Relaxed structures from a DFT study of these cases:
- a Si dangling bond (backed by three C) with added SH near the interface of SiO2 on the polar faces of 4H-SiC (model 3)
- a Si dangling bond (backed by three C) near the interface of SiO2 on the polar faces of 4H-SiC (model 3)

They can include metastable forms and reference structures, such as a clean host or a free molecule. Learned potentials proposed many of the starting structures, and made any amorphous part.

A periodic cell (C91H8O62SSi119, charge +2), relaxed in r2SCAN:
281
Lattice="11.0972 0 0 -0.4268 11.089 0 -0.2774 0.1456 26.3739" pbc="T T T"
C 4.128 4.501 0.599
C 3.279 7.488 0.577
C 0.044 0.053 0.733
C 8.038 0.791 0.658
C 5.033 1.527 0.683
C 1.965 2.185 0.736
C 10.134 3.012 0.712
C 7.135 3.766 0.662
C 1.159 5.222 0.73
C 6.316 6.71 0.746
C 5.514 9.648 0.663
C 9.301 5.966 0.778
C 0.337 8.172 0.777
C 8.514 8.985 0.807
C 2.42 10.411 0.828
Si 3.721 2.754 1.213
Si 2.87 5.742 1.247
Si 9.777 1.263 1.251
Si 6.742 2.029 1.287
Si 0.731 3.498 1.312
Si 8.851 4.241 1.296
Si 5.853 4.983 1.287
Si -0.101 6.455 1.345
Si 8.033 7.204 1.32
Si 5.016 7.943 1.279
Si 7.178 10.187 1.349
Si 4.194 10.885 1.259
Si 2.033 8.658 1.354
Si 10.234 9.447 1.383
Si 1.63 0.544 1.601
C 9.734 1.273 3.188
C 6.73 2.019 3.185
C 3.727 2.758 3.152
C 0.752 3.495 3.214
C 8.858 4.232 3.2
C 5.863 4.977 3.184
C 2.888 5.727 3.167
C -0.094 6.455 3.238
C 8.02 7.213 3.216
C 5.013 7.938 3.184
C 2.043 8.662 3.25
C 7.169 10.161 3.229
C 4.173 10.886 3.184
C 10.181 9.422 3.271
C 1.619 0.54 3.398
Si 6.303 0.296 3.825
Si 8.442 2.505 3.812
Si 5.44 3.252 3.799
Si 2.463 3.997 3.806
Si 10.568 4.729 3.835
Si 7.58 5.469 3.813
Si 4.587 6.212 3.811
Si 1.615 6.938 3.848
Si 6.726 8.428 3.824
Si 3.749 9.166 3.837
Si 8.883 10.649 3.848
Si 3.35 1.045 3.862
Si 0.315 1.79 3.882
Si 9.729 7.691 3.853
Si 0.772 9.882 3.921
C 6.302 0.29 5.729
C 8.438 2.505 5.723
C 5.445 3.248 5.711
C 2.466 3.993 5.724
C 10.575 4.727 5.74
C 7.581 5.464 5.72
C 4.591 6.21 5.72
C 6.724 8.42 5.73
C 3.747 9.167 5.744
C 3.336 1.038 5.76
C 0.325 1.78 5.773
C 1.616 6.942 5.752
C 9.723 7.686 5.761
C 0.765 9.893 5.81
C 8.872 10.64 5.757
Si 6.726 2.016 6.332
Si 8.867 4.233 6.335
Si 5.869 4.975 6.33
Si 8.007 7.186 6.335
Si 7.153 10.144 6.339
Si 1.619 0.549 6.374
Si 9.715 1.282 6.355
Si 3.746 2.767 6.353
Si 0.763 3.505 6.365
Si 2.893 5.712 6.356
Si -0.09 6.448 6.355
Si 5.018 7.928 6.353
Si 2.052 8.66 6.378
Si 10.146 9.406 6.377
Si 4.176 10.887 6.365
C 9.714 1.277 8.246
C 6.725 2.008 8.228
C 3.737 2.761 8.248
C 8.874 4.235 8.232
C 5.866 4.972 8.23
C 8.01 7.18 8.234
C 7.149 10.138 8.242
C 1.617 0.547 8.284
C 0.766 3.498 8.271
C 2.888 5.714 8.262
C -0.087 6.448 8.262
C 5.015 7.924 8.259
C 2.052 8.664 8.282
C 10.146 9.406 8.322
C 4.166 10.881 8.262
Si 7.157 3.741 8.826
Si 8.399 8.893 8.844
Si -0.093 0.086 8.864
Si 8.008 0.775 8.851
Si 5.007 1.527 8.864
Si 2.048 2.274 8.913
Si 10.151 2.997 8.868
Si 4.157 4.477 8.877
Si 1.192 5.217 8.898
Si 9.299 5.959 8.859
Si 6.302 6.694 8.854
Si 3.316 7.424 8.915
Si 0.365 8.151 8.867
Si 5.443 9.648 8.88
Si 2.464 10.392 8.902
C 8.009 0.759 10.736
C 7.163 3.743 10.699
C 6.313 6.702 10.746
C -0.106 0.068 10.828
C 4.996 1.525 10.756
C 2.043 2.265 10.837
C 10.151 2.973 10.761
C 4.146 4.48 10.78
C 1.184 5.221 10.811
C 9.316 5.966 10.76
C 3.299 7.428 10.842
C 0.359 8.171 10.833
C 8.417 8.881 10.802
C 5.453 9.643 10.781
C 2.455 10.392 10.808
Si 10.142 9.405 10.951
Si 6.721 2.014 11.282
Si 8.878 4.224 11.311
Si 5.873 4.968 11.307
Si 9.658 1.281 11.438
Si 0.742 3.495 11.419
Si -0.085 6.439 11.429
Si 8.011 7.127 11.413
Si 5.027 7.913 11.397
Si 7.154 10.151 11.405
Si 4.172 10.884 11.388
Si 1.625 0.535 11.458
Si 3.762 2.771 11.464
Si 2.881 5.692 11.478
Si 2.061 8.699 11.501
C 6.722 1.991 13.097
C 8.91 4.246 13.14
C 5.861 4.981 13.127
C 0.714 3.51 13.307
C 5.037 7.881 13.279
C 7.165 10.12 13.299
C 4.18 10.875 13.272
C 1.599 0.559 13.352
C 9.637 1.284 13.368
C 3.792 2.785 13.439
C 2.876 5.674 13.447
C -0.044 6.474 13.362
C 8.015 7.112 13.373
C 2.071 8.72 13.444
Si 6.296 0.342 13.781
Si 3.378 1.038 13.934
Si 0.257 1.788 13.874
Si 8.283 2.646 13.875
Si 5.644 3.293 13.895
Si 10.515 4.738 13.905
Si 7.531 5.232 13.9
Si 4.647 6.134 13.884
Si 9.716 7.616 13.859
Si 6.73 8.374 13.867
Si 1.676 6.989 14.047
Si 3.857 9.158 13.973
Si 2.394 3.915 14.058
Si 0.9 10.009 14.23
Si 8.723 10.742 14.159
C 10.139 9.422 14.251
C 7.161 3.715 15.122
O 6.288 0.588 15.393
O 0.135 1.826 15.487
O 10.218 4.885 15.526
O 4.909 5.949 15.488
O 6.726 8.319 15.506
O 3.49 0.955 15.558
O 4.216 9.134 15.605
O 2.043 3.655 15.684
O 1.749 7.191 15.677
O 8.305 10.911 15.745
O 1.227 10.274 15.827
S 9.951 8.444 15.89
H 8.604 8.576 16.061
H 7.154 3.707 16.207
Si 7.342 0.166 16.534
Si 5.526 8.773 16.534
Si 1.028 2.657 16.553
Si 2.556 0.264 16.682
Si 10.523 4.898 17.128
Si 4.751 6.04 17.094
Si 1.888 6.755 17.244
O 6.217 10.01 17.318
O 1.776 1.508 17.389
O 7.636 1.384 17.51
O -0.034 3.42 17.502
O 0.64 5.836 17.523
O 3.208 5.88 17.47
O 5.245 7.534 17.522
O 5.535 4.849 17.823
O 2.913 10.652 17.879
O 9.343 5.564 18.016
O 1.85 7.887 18.385
Si 7.507 1.742 19.066
O 7.045 3.28 19.224
Si 5.704 4.18 19.297
O 10.543 7.685 19.408
Si 9.651 6.308 19.469
Si 2.646 10.584 19.485
O 4.453 3.24 19.706
Si 0.949 8.269 19.702
O 6.439 0.743 19.774
O 8.95 1.558 19.772
O 1.189 9.884 19.769
O 8.197 6.702 20.025
O 3.845 9.622 19.988
O 3.108 0.971 20.146
O 10.454 5.201 20.348
O 5.902 5.376 20.353
O 5.974 8.012 20.535
Si 3.854 2.234 20.846
Si 6.787 6.647 20.814
O 1.415 7.693 21.147
Si 4.808 8.977 21.112
Si 6.253 0.661 21.402
Si 9.062 1.681 21.383
O 5.035 1.644 21.787
O 2.878 3.067 21.806
O 9.427 3.191 21.767
Si 10.349 4.506 21.811
O 5.533 10.227 21.86
O 10.142 0.657 21.99
O 7.622 1.256 22.021
O 2.759 5.708 22.09
O 3.88 8.083 22.073
Si 2.491 7.291 22.297
O 7.101 6.452 22.389
O 0.662 4.163 22.487
Si 2.261 4.28 22.661
O 9.607 5.573 22.741
O 8.748 9.64 23.247
Si 8.247 6.022 23.435
Si 9.515 11.058 23.434
O 2.025 7.618 23.852
O -0.111 11.015 24.099
O 2.68 4.225 24.239
O 8.69 7.286 24.323
Si 8.073 8.748 24.417
O 9.052 0.836 24.461
O 7.751 4.933 24.491
O 6.466 8.623 24.519
O 5.268 4.121 24.6
O 7.162 2.44 24.653
O 3.97 9.125 24.679
O 5.973 11.114 24.659
O 4.093 6.418 24.753
Si 3.179 7.744 25.038
Si 3.92 4.836 25.105
Si 7.61 0.999 25.175
Si 6.754 3.882 25.18
Si 5.398 9.683 25.177
Si 0.834 0.389 25.545
O 1.375 1.963 25.692
O 8.553 9.451 25.786
O 1.754 10.541 25.778
H 4.762 1.655 25.957
H 9.89 3.179 25.986
H 0.83 5.362 26.004
H 6.057 6.853 26.025
H 9.06 6.128 26.063
H 0.06 8.329 26.052

A periodic cell (C91H8O62SSi119, charge -1, net moment 1 μB), relaxed in r2SCAN:
281
Lattice="11.0972 0 0 -0.4268 11.089 0 -0.2774 0.1456 26.3739" pbc="T T T"
C 4.125 4.507 0.591
C 3.277 7.494 0.566
C 0.041 0.063 0.727
C 8.035 0.8 0.652
C 5.031 1.536 0.68
C 1.961 2.195 0.732
C 10.132 3.024 0.708
C 7.135 3.772 0.665
C 1.157 5.232 0.724
C 6.315 6.719 0.739
C 5.512 9.656 0.655
C 9.3 5.977 0.773
C 0.335 8.183 0.77
C 8.513 8.995 0.8
C 2.418 10.42 0.82
Si 3.718 2.763 1.22
Si 2.868 5.75 1.249
Si 9.775 1.275 1.257
Si 6.739 2.037 1.296
Si 0.728 3.509 1.318
Si 8.851 4.253 1.305
Si 5.851 4.993 1.291
Si 8.032 7.215 1.325
Si 5.015 7.951 1.282
Si 4.191 10.895 1.264
Si -0.102 6.467 1.351
Si 2.032 8.667 1.355
Si 10.232 9.457 1.389
Si 7.177 10.195 1.351
Si 1.628 0.555 1.601
C 3.724 2.772 3.146
C 9.732 1.287 3.179
C 6.729 2.032 3.18
C 0.749 3.51 3.209
C 8.857 4.247 3.197
C 5.861 4.991 3.177
C 2.887 5.741 3.159
C -0.094 6.47 3.232
C 8.019 7.227 3.208
C 5.012 7.951 3.177
C 2.042 8.675 3.24
C 7.168 10.174 3.22
C 4.171 10.898 3.177
C 10.18 9.436 3.263
C 1.617 0.554 3.389
Si 6.303 0.309 3.833
Si 8.442 2.52 3.822
Si 5.439 3.267 3.806
Si 2.46 4.012 3.814
Si 10.568 4.747 3.847
Si 7.579 5.486 3.824
Si 4.585 6.226 3.818
Si 6.726 8.442 3.833
Si 3.745 9.178 3.845
Si 3.347 1.058 3.87
Si 0.314 1.804 3.891
Si 1.613 6.954 3.858
Si 9.728 7.706 3.864
Si 0.771 9.896 3.928
Si 8.883 10.664 3.857
C 6.303 0.306 5.721
C 8.44 2.523 5.717
C 5.445 3.267 5.702
C 2.464 4.01 5.716
C 10.575 4.749 5.738
C 7.58 5.485 5.716
C 4.589 6.226 5.712
C 1.614 6.959 5.748
C 6.725 8.437 5.723
C 3.743 9.182 5.737
C 8.873 10.659 5.744
C 3.333 1.057 5.752
C 0.325 1.798 5.767
C 9.723 7.704 5.751
C 0.767 9.911 5.796
Si 6.726 2.035 6.34
Si 8.866 4.254 6.35
Si 5.869 4.994 6.342
Si 1.616 0.564 6.392
Si 9.717 1.297 6.372
Si 3.745 2.785 6.36
Si 0.76 3.524 6.378
Si 2.891 5.73 6.369
Si -0.093 6.474 6.382
Si 8.011 7.209 6.36
Si 5.018 7.945 6.361
Si 2.045 8.678 6.399
Si 10.149 9.425 6.397
Si 7.158 10.16 6.354
Si 4.175 10.904 6.37
C 9.721 1.295 8.242
C 6.723 2.034 8.217
C 3.737 2.785 8.238
C 8.873 4.26 8.225
C 5.867 4.995 8.223
C 8.017 7.213 8.239
C 5.013 7.941 8.244
C 7.157 10.154 8.231
C 4.165 10.901 8.246
C 1.611 0.565 8.278
C 0.763 3.524 8.263
C 2.887 5.731 8.257
C -0.088 6.483 8.268
C 2.038 8.682 8.283
C 10.153 9.431 8.277
Si 8.011 0.795 8.848
Si 7.16 3.769 8.84
Si 10.993 0.07 8.916
Si 5.006 1.546 8.862
Si 2.043 2.294 8.912
Si 10.145 3.02 8.878
Si 4.162 4.5 8.893
Si 1.183 5.249 8.913
Si 9.301 5.987 8.885
Si 6.311 6.719 8.87
Si 3.309 7.447 8.918
Si 0.331 8.204 8.938
Si 8.448 8.934 8.899
Si 5.448 9.666 8.871
Si 2.46 10.409 8.906
C 8.005 0.786 10.709
C 4.993 1.542 10.737
C 7.165 3.771 10.7
C 6.319 6.722 10.742
C 5.444 9.658 10.749
C -0.109 0.081 10.815
C 2.046 2.299 10.812
C 10.143 3.016 10.755
C 4.158 4.501 10.784
C 1.177 5.253 10.809
C 9.316 5.992 10.765
C 3.298 7.441 10.821
C 8.459 8.933 10.785
C 2.454 10.409 10.796
C 0.334 8.218 10.856
Si 6.723 2.035 11.271
Si 1.608 0.568 11.426
Si 9.669 1.309 11.414
Si 0.738 3.526 11.414
Si 8.87 4.265 11.362
Si 5.891 4.996 11.353
Si 8.029 7.192 11.427
Si 5.026 7.924 11.386
Si 7.159 10.155 11.361
Si 4.172 10.897 11.375
Si 3.764 2.788 11.466
Si 2.877 5.707 11.477
Si -0.094 6.486 11.471
Si 2.048 8.699 11.491
Si 10.144 9.456 11.492
C 6.714 2.004 13.064
C 8.897 4.269 13.188
C 5.872 4.991 13.17
C 7.137 10.139 13.228
C 1.611 0.591 13.305
C 9.62 1.314 13.32
C 0.714 3.527 13.29
C 8.044 7.185 13.288
C 5.027 7.893 13.254
C 4.185 10.885 13.251
C 3.79 2.781 13.426
C 2.866 5.681 13.425
C -0.072 6.5 13.397
C 2.078 8.719 13.432
C 10.156 9.491 13.452
Si 6.316 0.348 13.739
Si 0.241 1.799 13.822
Si 6.752 8.375 13.8
Si 3.364 1.031 13.894
Si 8.262 2.651 13.89
Si 5.661 3.287 13.92
Si 10.512 4.763 13.905
Si 4.64 6.144 13.866
Si 2.397 3.912 14.031
Si 1.651 6.986 14.046
Si 9.696 7.722 13.974
Si 3.855 9.166 13.956
Si 8.771 10.695 13.953
Si 7.542 5.294 14.056
Si 0.808 9.998 14.053
C 7.124 3.573 15.147
O 6.394 0.519 15.364
O 0.117 1.834 15.44
O 6.687 8.316 15.426
O 3.442 0.845 15.52
O 4.8 5.963 15.488
O 10.311 4.805 15.554
O 4.204 9.153 15.596
O 8.444 10.745 15.601
O 2.071 3.615 15.673
O 1.833 7.106 15.687
O 1.037 10.242 15.701
S 9.747 7.765 16.122
H 7.152 3.633 16.227
H 9.462 9.073 16.217
Si 7.079 11.13 16.422
Si 1.04 2.612 16.507
Si 5.549 8.769 16.471
Si 2.435 0.152 16.573
Si 10.573 4.822 17.144
Si 4.741 6.066 17.082
Si 1.891 6.71 17.249
O 1.737 1.417 17.332
O 6.305 9.968 17.273
O 7.877 1.22 17.447
O 0.026 3.348 17.53
O 5.25 7.555 17.499
O 0.679 5.761 17.601
O 3.231 5.886 17.58
O 5.563 4.882 17.802
O 2.768 10.519 17.797
O 9.379 5.378 18.092
O 1.822 7.86 18.392
Si 7.595 1.661 18.949
O 7.046 3.174 19.05
Si 5.738 4.111 19.204
O 10.52 7.63 19.435
Si 2.601 10.522 19.404
Si 9.664 6.234 19.458
O 4.473 3.181 19.619
O 6.529 0.666 19.683
Si 0.922 8.219 19.694
O 8.997 1.58 19.765
O 1.167 9.834 19.811
O 3.838 9.595 19.922
O 8.204 6.642 20.009
O 3.093 0.927 20.052
O 5.981 5.218 20.36
O 10.473 5.189 20.418
O 5.921 7.877 20.503
Si 3.862 2.178 20.746
Si 6.797 6.547 20.78
Si 4.795 8.917 21.032
O 1.385 7.641 21.153
Si 6.284 0.591 21.293
Si 9.055 1.679 21.369
O 5.043 1.55 21.668
O 2.932 3.035 21.749
O 9.401 3.18 21.812
O 5.578 10.153 21.757
Si 10.368 4.469 21.851
O 10.144 0.664 21.989
O 7.616 1.211 21.977
O 3.851 8.083 22.038
O 2.763 5.679 22.086
Si 2.479 7.266 22.28
O 7.137 6.394 22.363
O 0.693 4.076 22.482
Si 2.295 4.228 22.626
O 9.664 5.522 22.835
O 8.746 9.648 23.239
Si 8.269 6.004 23.436
Si 9.511 11.067 23.429
O 2.027 7.601 23.841
O -0.117 11.025 24.099
O 2.715 4.18 24.207
O 8.689 7.296 24.295
Si 8.068 8.753 24.406
O 9.042 0.841 24.452
O 7.748 4.948 24.513
O 6.462 8.628 24.505
O 7.166 2.448 24.646
O 5.278 4.121 24.599
O 5.969 11.116 24.648
O 4.085 6.406 24.739
O 3.972 9.116 24.664
Si 3.178 7.736 25.032
Si 3.922 4.824 25.1
Si 7.603 1.004 25.174
Si 6.758 3.885 25.192
Si 5.394 9.685 25.174
Si 0.828 0.401 25.548
O 1.367 1.975 25.684
O 8.547 9.454 25.774
O 1.752 10.557 25.768
H 4.761 1.666 25.955
H 9.888 3.194 25.984
H 0.825 5.373 25.999
H 6.057 6.86 26.018
H 0.056 8.339 26.046
H 9.061 6.137 26.059

A periodic cell (C91H8O62SSi119, charge +1, net moment 1 μB), relaxed in r2SCAN:
281
Lattice="11.0972 0 0 -0.4268 11.089 0 -0.2774 0.1456 26.3739" pbc="T T T"
C 4.129 4.513 0.595
C 3.278 7.503 0.575
C 0.039 0.065 0.735
C 8.034 0.801 0.659
C 5.033 1.542 0.684
C 1.966 2.188 0.727
C 10.134 3.024 0.716
C 7.139 3.776 0.67
C 1.161 5.232 0.729
C 6.315 6.723 0.746
C 5.512 9.66 0.663
C 9.302 5.98 0.781
C 0.336 8.186 0.774
C 8.511 8.996 0.804
C 2.421 10.433 0.82
Si 3.724 2.773 1.223
Si 9.766 1.277 1.264
Si 6.742 2.043 1.298
Si 0.722 3.515 1.327
Si 8.849 4.257 1.31
Si 5.854 4.997 1.294
Si 2.871 5.756 1.254
Si 8.03 7.218 1.33
Si 5.015 7.957 1.288
Si 4.198 10.901 1.272
Si -0.104 6.469 1.355
Si 2.028 8.668 1.362
Si 10.226 9.457 1.395
Si 7.174 10.199 1.357
Si 1.613 0.555 1.615
C 9.733 1.289 3.189
C 6.73 2.034 3.188
C 3.725 2.775 3.152
C 0.752 3.51 3.216
C 8.86 4.25 3.205
C 5.863 4.995 3.184
C 2.888 5.746 3.167
C -0.092 6.473 3.239
C 8.02 7.23 3.217
C 5.013 7.955 3.186
C 2.043 8.683 3.247
C 7.169 10.176 3.23
C 4.173 10.903 3.187
C 10.18 9.439 3.271
C 1.617 0.557 3.4
Si 6.304 0.312 3.839
Si 8.44 2.524 3.829
Si 5.441 3.271 3.81
Si 2.463 4.017 3.82
Si 7.579 5.49 3.829
Si 4.587 6.23 3.823
Si 6.725 8.446 3.84
Si 3.349 1.063 3.875
Si 0.311 1.808 3.9
Si 10.566 4.752 3.852
Si 1.614 6.958 3.862
Si 9.727 7.709 3.871
Si 3.747 9.184 3.851
Si 0.768 9.899 3.939
Si 8.88 10.666 3.865
C 6.305 0.307 5.733
C 8.441 2.526 5.727
C 5.446 3.27 5.71
C 2.466 4.014 5.724
C 10.577 4.753 5.745
C 7.582 5.489 5.725
C 4.591 6.23 5.72
C 6.726 8.441 5.734
C 3.744 9.187 5.747
C 3.334 1.059 5.761
C 0.325 1.802 5.778
C 1.615 6.965 5.755
C 9.724 7.708 5.761
C 0.765 9.915 5.81
C 8.873 10.661 5.756
Si 6.728 2.035 6.345
Si 5.871 4.997 6.345
Si 1.617 0.567 6.4
Si 9.717 1.298 6.379
Si 3.747 2.787 6.364
Si 0.763 3.528 6.382
Si 8.868 4.257 6.353
Si 2.893 5.734 6.372
Si -0.09 6.478 6.386
Si 8.012 7.213 6.365
Si 5.019 7.949 6.367
Si 2.047 8.682 6.406
Si 10.148 9.428 6.409
Si 7.161 10.161 6.366
Si 4.176 10.907 6.377
C 6.724 2.034 8.226
C 3.738 2.788 8.245
C 8.875 4.264 8.235
C 5.866 5 8.232
C 8.017 7.217 8.248
C 1.61 0.569 8.291
C 9.72 1.296 8.253
C 0.766 3.529 8.271
C 2.886 5.738 8.263
C -0.087 6.489 8.276
C 5.013 7.947 8.255
C 2.038 8.688 8.294
C 10.149 9.434 8.298
C 7.16 10.155 8.252
C 4.166 10.906 8.258
Si 7.161 3.768 8.837
Si 10.995 0.073 8.928
Si 8.012 0.796 8.861
Si 5.008 1.55 8.871
Si 2.046 2.297 8.919
Si 10.151 3.019 8.877
Si 4.158 4.502 8.889
Si 1.185 5.253 8.918
Si 9.304 5.995 8.885
Si 6.313 6.726 8.87
Si 3.311 7.451 8.924
Si 0.334 8.209 8.948
Si 8.447 8.93 8.92
Si 5.448 9.67 8.883
Si 2.462 10.414 8.916
C 8.004 0.787 10.731
C 7.164 3.773 10.699
C 6.319 6.733 10.749
C -0.111 0.086 10.833
C 4.996 1.551 10.752
C 2.048 2.305 10.825
C 10.15 3.012 10.754
C 4.148 4.506 10.782
C 1.176 5.259 10.819
C 9.318 6.003 10.772
C 3.298 7.447 10.832
C 8.455 8.924 10.831
C 5.443 9.665 10.765
C 2.455 10.419 10.808
C 0.335 8.225 10.867
Si 6.722 2.041 11.287
Si 8.88 4.267 11.321
Si 5.876 5.004 11.316
Si 1.608 0.576 11.441
Si 9.667 1.313 11.429
Si 0.741 3.532 11.421
Si 8.023 7.182 11.445
Si 5.02 7.937 11.395
Si 7.152 10.158 11.389
Si 4.169 10.907 11.391
Si 3.762 2.797 11.474
Si 2.874 5.718 11.487
Si -0.089 6.496 11.48
Si 2.047 8.711 11.499
Si 10.148 9.463 11.511
C 6.718 2.02 13.095
C 8.909 4.277 13.142
C 5.862 5.009 13.131
C 1.612 0.605 13.318
C 9.616 1.325 13.349
C 0.714 3.533 13.296
C 5.022 7.902 13.267
C 7.136 10.136 13.261
C 4.188 10.9 13.269
C 3.797 2.799 13.449
C 2.869 5.69 13.445
C -0.067 6.506 13.411
C 8.028 7.142 13.381
C 2.077 8.733 13.433
C 10.152 9.493 13.46
Si 6.315 0.358 13.774
Si 0.246 1.808 13.848
Si 6.727 8.385 13.843
Si 3.364 1.043 13.922
Si 8.284 2.678 13.869
Si 5.65 3.322 13.899
Si 10.517 4.765 13.915
Si 7.54 5.288 13.901
Si 4.636 6.159 13.879
Si 9.717 7.725 14.02
Si 3.845 9.183 13.966
Si 8.772 10.694 14
Si 2.39 3.925 14.059
Si 1.654 7.006 14.056
Si 0.809 10.012 14.074
C 7.164 3.748 15.119
O 6.414 0.586 15.389
O 3.443 0.86 15.541
O 0.116 1.841 15.459
O 10.245 4.742 15.542
O 4.876 5.965 15.487
O 6.664 8.297 15.471
O 4.196 9.172 15.601
O 8.429 10.741 15.627
O 2.056 3.627 15.685
O 1.775 7.169 15.692
O 1.048 10.255 15.708
H 7.17 3.739 16.205
S 9.796 7.81 16.155
H 8.503 8.156 16.268
Si 1.027 2.624 16.538
Si 5.511 8.787 16.509
Si 7.083 11.152 16.457
Si 2.434 0.164 16.6
Si 10.53 4.831 17.137
Si 4.732 6.064 17.089
Si 1.871 6.718 17.249
O 6.284 9.987 17.281
O 1.735 1.432 17.35
O 7.884 1.246 17.468
O 0.005 3.367 17.54
O 0.642 5.777 17.543
O 3.204 5.861 17.5
O 5.203 7.565 17.517
O 5.55 4.893 17.819
O 2.765 10.519 17.81
O 9.347 5.393 18.092
O 1.828 7.832 18.416
Si 7.599 1.683 18.977
O 7.037 3.193 19.052
Si 5.724 4.117 19.229
O 10.519 7.612 19.439
Si 2.599 10.518 19.424
Si 9.651 6.223 19.479
O 4.461 3.183 19.624
O 6.539 0.677 19.696
Si 0.915 8.209 19.713
O 9 1.618 19.788
O 1.165 9.822 19.815
O 3.84 9.592 19.927
O 8.194 6.635 20.031
O 3.089 0.924 20.063
O 5.963 5.226 20.379
O 10.465 5.158 20.407
O 5.916 7.881 20.52
Si 3.856 2.178 20.758
Si 6.786 6.549 20.806
Si 4.792 8.922 21.049
O 1.374 7.633 21.169
Si 6.284 0.597 21.308
Si 9.055 1.693 21.395
O 5.043 1.558 21.675
O 2.924 3.036 21.758
O 5.573 10.16 21.77
O 9.398 3.188 21.862
Si 10.369 4.474 21.862
O 10.145 0.668 21.999
O 7.617 1.213 21.996
O 2.773 5.683 22.1
O 3.841 8.095 22.054
Si 2.476 7.266 22.292
O 7.126 6.395 22.389
O 0.694 4.092 22.5
Si 2.297 4.232 22.634
O 9.671 5.561 22.815
O 8.742 9.646 23.248
Si 8.277 6.008 23.442
Si 9.508 11.063 23.431
O 2.021 7.601 23.856
O -0.118 11.016 24.108
O 2.721 4.18 24.218
O 8.683 7.293 24.321
Si 8.064 8.752 24.413
O 9.05 0.838 24.467
O 7.786 4.932 24.518
O 6.457 8.627 24.52
O 5.293 4.143 24.604
O 7.161 2.445 24.657
O 3.962 9.129 24.679
O 5.969 11.118 24.657
O 4.09 6.417 24.753
Si 3.177 7.742 25.032
Si 3.93 4.832 25.096
Si 7.605 1.003 25.175
Si 6.771 3.89 25.188
Si 5.391 9.689 25.176
Si 0.814 0.399 25.551
O 1.381 1.973 25.702
O 8.545 9.456 25.784
O 1.764 10.587 25.785
H 4.765 1.669 25.959
H 9.888 3.195 25.991
H 0.83 5.37 26.004
H 6.057 6.867 26.025
H 9.058 6.142 26.066
H 0.054 8.341 26.05
